DFT results

Q: What does ωB97X-D3(BJ) give for gaseous Mo(NtBu)2⁻ (quartet, anion of: bis(tert-butylimido)molybdenum)?
A: The zero-point energy is 6.842 eV.

Q: What does DFT (r2SCAN) give for V_O in a-In₂O₃ (structure 6, 180 atoms per cell) (remark: a learned potential made the glass; not checked against measurements)?
A: The mean energy over all O sites relative to the most stable form found, charge +2, each only locally relaxed is 1.11 eV and the spread (standard deviation) of the site energies over all O sites in charge state +2, each locally relaxed is 0.61 eV.

Task: estimate the r²SCAN ΔSCF on r²SCAN+rVV10 geometries result for a C atom (in C6H17HfN2O2; bonded to 3 H and C; one of 2 alike) of the adsorbed product of the step O-Hf(NEtMe)3* + H2O2 → O-Hf(NEtMe)2(OOH)* + HNEtMe (earlier: Hf(NEtMe)4 binds at O-H and loses NEtMe as HNEtMe) on low-cristobalite SiO₂ (101) facet terminated by single silanols at 4.9/nm² (coverage 0.61 × 10¹⁴ cm⁻²) (remark: not checked against measurements; the product may have lower forms).
Answer: C 1s core-level shift (CLS) relative to the C atom with 3 H and one C as nearest neighbors in the free Hf(NEtMe)4 molecule -0.37 eV, initial-state part of the C 1s shift (relative to C bonded to 3 H and C in gaseous Hf(NEtMe)4) 0.21 eV and final-state (screening) part of the C 1s shift (relative to C bonded to 3 H and C in gaseous Hf(NEtMe)4) -0.58 eV

Task: estimate the DD-PBE0 on HSE06 geometries result for a C interstitial in 4H-silicon carbide (4H polytype, charge -1, spin 1/2, about Cs symmetry, nucleus: Si with 4 C at 1.78 to 1.90 Å, 1.78 Å from the atom with the most spin, the higher in isotropic coupling's size of 2 such) (remark: the isotropic part lacks core polarization).
Answer: isotropic part of the ²⁹Si hyperfine tensor 31.5 MHz and A_dip(²⁹Si) (A∥ = A_iso + 2A_dip) 0.65 MHz

Task: estimate the rev-vdW-DF2 result for solid Al(iPr-guan)2H (molecular solid, space group: P21/c, formula units per primitive cell: 4).
Answer: ⟨Al–N⟩ 1.990 Å, min. intermol. H-H dist. 2.11 Å, closest intermolecular C···H contact 2.77 Å, min. intermol. C-C dist. 3.51 Å and closest intermolecular Al···C contact 4.17 Å

Q: What does ωB97M-V//ωB97X-D3(BJ) give for the gas-phase dissociation GaMe3(NMe3)⁺ → GaMe3⁺ + NMe3 (remark: not checked against measurements)?
A: The 0 K dissociation energy is 1.78 eV.

Task: estimate the DFT (r2SCAN) result for an O atom (bonded to 1 In and 2 Zn; 3.06 Å from the defect) at an O vacancy holding one H (charge -1; as H on metal; the missing O was bonded to 1 In and 3 Zn; nearest metals Zn at 1.8 Å, Zn at 2.1 Å, In at 2.2 Å, Zn at 2.4 Å and Zn at 3.3 Å) in amorphous In-Zn oxide (In:Zn = 1:1) (remark: not checked against measurements; a learned potential made the glass; it may ionize in a larger cell; metals trap two of the electrons, and in HSE06 such forms are almost never as stable as charge +1; without the cell's charged background, about 0.2 eV higher per unit of positive charge; with the core hole its sign may differ).
Answer: initial-state O 1s core-level binding energy shift relative to the O average in the defect-free film -0.07 eV and change in the atom's initial-state O 1s binding energy on introducing the defect 0.11 eV

Task: estimate the r²SCAN+rVV10 result for a Cl atom (bonded to Al) of intact adsorbed AlCl3 on bare CoSi2(111), ending in a Si-Co-Si trilayer (coverage 0.91 per nm²).
Answer: bonded Cl–Al distance 2.11 Å and vertical distance above the highest heavy atom of the adsorbate-free surface 3.3 Å